First-principles data

crystal  space group  system  functional  result
Ba2CaZrH2O4  P4/mmm  -  r2SCAN  magnetization M 0.00 μB/atom
WC-type ZrSe  -  nonmagnetic calculation  r2SCAN  heat of formation -1.55 eV per atom
high-pressure orthorhombic tungsten dioxide  -  -  r2SCAN  shear elastic modulus 136 GPa; Young's modulus E 343 GPa
Sr12Ga4Al10O32Te  No. 82  -  HSE06  calculated smallest direct gap 2.37 eV; calculated band gap with SOC 2.17 eV
Cs2NiO2 (cesium nickel oxide)  No. 139  -  r2SCAN+rVV10  largest site-resolved magnetic moment 1.26 μ_B; μ_0M_s 0.00 T; ferromagnetic stabilization energy relative to the lowest competing magnetic order -5 meV per magnetic atom
Ag6BiO8(CO3)  No. 9  neutral O vacancy (V_O)  r2SCAN+rVV10  ΔM_tot per vacancy -1.54 μ_B
Ni8Al2O11 (nickel aluminum oxide)  No. 164  -  r2SCAN+U  magnetization M 0.00 μB/atom
Hf2TaC3 (hafnium tantalum carbide)  No. 12  -  r2SCAN  shear elastic modulus 217 GPa; Young's modulus E 517 GPa
Ca11LaCd10As9Se9  No. 8  -  r2SCAN+rVV10  volume per atom 25.4 Å3/atom
MgIrAl2 intermetallic  No. 225  -  r2SCAN+rVV10  magnetization M 0.00 μB/atom
Al3MoO6 (aluminum molybdenum oxide)  No. 11  -  r2SCAN+U  magnetization M 0.00 μB/atom
LiRhSi2O6  C2/c  -  r2SCAN  bulk modulus B0 136 GPa
Ca3MoO6 (calcium molybdenum oxide)  No. 146  -  r2SCAN+U  ε∞ 4.13; lowest zone-center optical phonon frequency 165 cm-1; highest Γ-point phonon frequency including LO–TO splitting 781 cm-1
Sr4Bi6Se13  P21/m  -  HSE06  calculated E_gap 0.89 eV
ordered CoGa0.75Al0.25  No. 139  -  r2SCAN  largest site-resolved magnetic moment 0.67 μ_B; μ_0M_s 0.00 T; unsigned degree of spin polarisation at EF 0.00 %; ferromagnetic stabilization energy relative to the lowest competing magnetic order -37 meV per magnetic atom
Lu6Sc5SiO17N  No. 8  -  r2SCAN0  theoretical density 7.07 g/cm³; ΔE vs. competing phases 83 meV per atom